We ran r2SCAN+rVV10 on the reaction Si-N + H2S → Si-SH + H-N of one molecule with one Si-N bond in amorphous SiCN:H dielectric whose H atomic fraction is 39% (represented by Si$_{36}$N$_{22}$C$_{28}$H$_{54}$) (at one 1.79 Å bond picked for a low product, with the attacked Si bonded to 4 N, and the leaving N to 3 Si at angles of 112° and 127° to the bond, with the molecule beside it, before it reacts) (remark: the glass is a bond-switching model) and found that its Bader charge on the attacked Si atom is 3.08 e, its Bader charge on the leaving N atom is -2.32 e, its QTAIM charge of the molecule's S atom is 0.07 e and its net atomic charge of the transferred H from Bader analysis is -0.03 e.